Calculated properties

Q: What does HSE06 on r2SCAN+rVV10 geometries give for a BaTiO₃–CaTiO₃ perovskite superlattice with (110) orientation (1/1 period, free-standing, space group No. 38 (Amm2)) (remark: not checked against measurements; functionals give different forms of the perovskite cell)?
A: The calculated band gap is 3.65 eV.